Simulation summary

Y5Cu4Ga (space group P4/mmm); r2SCAN (remark: metallic, and in good metals electrons carry most of the heat); bulk over shear modulus: 2.01; longitudinal sound speed: 4.51 km/s; transverse sound speed: 2.47 km/s; mean sound speed: 2.75 km/s; Debye temperature: 296 K; minimum lattice thermal conductivity: 0.69 W/(m K)
AcNb₆Cl₁₈ (space group R3̄, rhombohedral); r2SCAN+rVV10 shifted to the HSE06 gap; calculated onset above band gap: 0.76 eV; onset of direct absorption at 10 per μm: 1.45 eV; direct absorption at 589 nm: 5.1 per μm; efficiency of an ideal solar cell 0.5 μm thick by direct absorption: 6.3 %
SrAu₂Br₈ (space group I422, tetragonal); r2SCAN+rVV10; nearest neighbours (Au–Br): 2.46 Å; nearest neighbours (Sr–Br): 3.16 Å
Ag₃IrBr₇ (space group Cm, monoclinic); r2SCAN+rVV10; site moments (Ir): 0.12 μB